DFT-r2SCAN predicts that trigonal Rb₂CrAgH₆ (space group P3̄m1) has an n-type DOS effective mass of 4.6 m₀, an effective conduction band density of states (300 K) of 2.5e+20 per cm³, a gap to the next-higher conduction band in the same spin channel of 0.99 eV, a mh of 2.6 m₀, a mh* (DOS) of 3.9 m₀ and an effective density of states in the valence band at 300 K of 2e+20 per cm³.
r2SCAN+rVV10 predicts that triclinic TeSe₂ (space group P1) has a second-order elastic constant C45 of -1.3 GPa, a second-order elastic constant C46 of 1.4 GPa and a second-order elastic constant C56 of -9.1 GPa.
DFT-r2SCAN predicts that orthorhombic LaRh₂B₂ (space group Fddd) has an imaginary dielectric function ε2 (interband only) at 0.5 eV of 51, an imaginary dielectric function ε2 (interband only) at 0.75 eV of 25, an imaginary dielectric function ε2 (interband only) at 1 eV of 16, an imaginary dielectric function ε2 (interband only) at 1.25 eV of 13, an imaginary dielectric function ε2 (interband only) at 1.5 eV of 13 and an imaginary dielectric function ε2 (interband only) at 2 eV of 13.
DFT-r2SCAN predicts that monoclinic La₃Ni₃Ru (space group C2/m) has a mean Bader charge on lanthanum atoms of 1.25 e, a mean Bader charge on nickel atoms of -0.90 e and a mean Bader charge on ruthenium atoms of -1.06 e.
DFT-r2SCAN gives LiAg5Cl6 (space group C2/m) an electron band mass of 0.32 m₀.
r2SCAN+U gives Li3CrO4 (space group P212121) a calculated Eg^dir of 0.61 eV.
r2SCAN+rVV10 predicts that monoclinic Cs₃Ce₂ScTe₆ (space group C2/m) has a Sc 3d-band center vs. VBM (occupied states) of -2.25 eV, an occupation n_5s per Te atom of 1.7, a Te 5s-band center vs. VBM (occupied states) of -10.65 eV, an occupation n_5p per Te atom of 4.8 and a Te 5p-band center vs. VBM (occupied states) of -2.12 eV.
DFT-r2SCAN predicts that hexagonal Ti₄AsPN₂ (space group P6̄m2) has an electric field gradient Vzz at N of -0.14 ×10²¹ V/m², a N-site field-gradient asymmetry parameter of 0.00, an absolute value of the nuclear quadrupole coupling constant of nitrogen of 0.071 MHz and a highest ν_NQR(N) of 0.053 MHz.
r2SCAN+rVV10 gives monoclinic C₁₃H₇F₆N₅ (space group C2/c) an occupation n_2p per F atom of 5.2 and a F 2p-band center vs. VBM (occupied states) of -5.87 eV.
DFT-r2SCAN predicts that monoclinic EuTc(PO₄)₂ (space group C2/m) has an occupation n_5d per Eu atom of 0.8, an occupied Eu 5d band centre relative to EF of -6.05 eV, an occupation n_4f per Eu atom of 6.7, an occupied Eu 4f band centre relative to EF of -0.43 eV, an occupation n_4d per Tc atom of 4.9 and an occupied Tc 4d band centre relative to EF of -4.38 eV.
r2SCAN+rVV10 predicts that monoclinic LiSn(NH₂)₃ (space group P2₁/c) has a second-order elastic constant C46 of -2.8 GPa.
DFT-r2SCAN predicts that the 119Sn Mössbauer spectrum of GdSnGe (space group Cmcm) has a Sn Mössbauer isomer shift with respect to CaSnO₃ or SnO₂ of 2.11 mm/s, a Sn Mössbauer ΔEQ of 1.57 mm/s, an electric field gradient Vzz at Sn of -18.8 ×10²¹ V/m² and a Sn-site field-gradient asymmetry parameter of 0.18.